formula	space group	case	observed	method	remark	result
I (iodine)	P2/c	Hᵢ×, 32 atoms/cell	undoped I (Cmce): band gap 1.3 eV	HSE06+D3(BJ)	doubtful	calculated largest energy gap near the Fermi level 0.721 eV; calculated ε(lowest unoccupied) − ε(highest occupied) 0.721 eV
rock salt magnesium oxide	-	Au_Mg, 1 out of 16	undoped MgO (Fm-3m): band gap 7.67 eV (ground-state structure, not zinc-blende)	LAK	-	calculated largest energy gap near the Fermi level 1.862 eV; calculated ε(lowest unoccupied) − ε(highest occupied) 1.070 eV
CsScS₂	R3m	Sb_S (site 2 of 2), 1 out of 14	-	HSE06 hybrid DFT	-	calculated largest energy gap near the Fermi level 1.110 eV; calculated ε(lowest unoccupied) − ε(highest occupied) 0.517 eV; net spin magnetization integrated over the cell 1 μ_B; largest single-site spin moment (m_max) 0.442 μ_B
Li₃Tl₂Br₅	C2/m	V_Br× (site 3 of 3), 30 atoms/cell	-	DD-r²SCANH	-	calculated largest energy gap near the Fermi level 2.751 eV; calculated ε(lowest unoccupied) − ε(highest occupied) 1.583 eV; net spin magnetization integrated over the cell 1 μ_B; largest single-site spin moment (m_max) 0.101 μ_B
NaO (sodium peroxide)	P6₃/mmc	Heᵢ×, 32 atoms/cell	-	HSE06 hybrid DFT	-	calculated largest energy gap near the Fermi level 3.877 eV; calculated ε(lowest unoccupied) − ε(highest occupied) 3.877 eV
Cd₂Hg₅Te₇	I4̄m2	V_Hg× (site 3 of 3), 28 atoms/cell	-	r2SCAN meta-GGA	-	calculated largest energy gap near the Fermi level 0.208 eV; calculated ε(lowest unoccupied) − ε(highest occupied) 0.000 eV
ZrTi₂SiO₈	Cmmm	V_O× (next to 1 Si and 2 Ti), 48 atoms/cell	-	r2SCAN meta-GGA	doubtful	calculated largest energy gap near the Fermi level 1.742 eV
LiBiF₄	I4₁/a	O_F, 1 out of 16	-	HSE06 hybrid DFT	-	calculated largest energy gap near the Fermi level 4.091 eV; calculated ε(lowest unoccupied) − ε(highest occupied) 1.692 eV; net spin magnetization integrated over the cell 1 μ_B; largest single-site spin moment (m_max) 0.502 μ_B
BiVO₄ (bismuth vanadate)	Pnna	Oᵢ×, 48 atoms/cell	-	DFT (PBEsol)	-	calculated largest energy gap near the Fermi level 1.558 eV; calculated ε(lowest unoccupied) − ε(highest occupied) 1.558 eV
InAlGa₆Sb₈	Pm	middle impurity pair	-	HSE06 hybrid DFT	-	calculated largest energy gap near the Fermi level 0.770 eV; calculated ε(lowest unoccupied) − ε(highest occupied) 0.770 eV; energy change ΔE on forming the pair from isolated defects 0.006 eV
MgCdZn₄S₆	R3	Al_Cd, 1 out of 4	-	HSE06 hybrid DFT	-	calculated largest energy gap near the Fermi level 3.144 eV; calculated ε(lowest unoccupied) − ε(highest occupied) 0.000 eV
SrCu₂O₂	I4₁/amd	Ti_Sr, 1 out of 6	undoped SrCu2O2 (I41/amd): band gap 3.3 eV (298 K)	DD-r²SCANH	doubtful	calculated largest energy gap near the Fermi level 1.048 eV
HfTi₂SiO₈	P2/m	Si_Ti×, 48 atoms/cell	-	r2SCAN meta-GGA	-	calculated largest energy gap near the Fermi level 2.105 eV; calculated ε(lowest unoccupied) − ε(highest occupied) 2.105 eV
YScO₄	Cm	Ti_Y, doped with 25% titanium	-	HISS	-	calculated largest energy gap near the Fermi level 2.661 eV; calculated ε(lowest unoccupied) − ε(highest occupied) 0.000 eV; net spin magnetization integrated over the cell 1 μ_B; largest single-site spin moment (m_max) 0.212 μ_B
BaTiP₂S₈	P3̄	-	-	r2SCAN meta-GGA	-	calculated largest energy gap near the Fermi level 0.962 eV; calculated ε(lowest unoccupied) − ε(highest occupied) 0.962 eV
LiLa₂FeO₆	R3̄	Cd_Fe, 1 out of 4	-	HSE06 hybrid DFT	not the ground state	calculated largest energy gap near the Fermi level 0.990 eV; calculated ε(lowest unoccupied) − ε(highest occupied) 0.000 eV; net spin magnetization integrated over the cell 10 μ_B; largest single-site spin moment (m_max) 2.726 μ_B